Calculated properties

monoclinic (P21/c) HfO2 with Ce on 12.5% of the cation sites (clamped to the polar phase's (001) plane at 0% biaxial strain, in its own lowest orientation, one quasi-random Hf28Ce4O64 cell) was studied in PBEsol (remark: not checked against measurements), where its energy relative to the polar Pca21 film equals -24.1 meV per formula unit.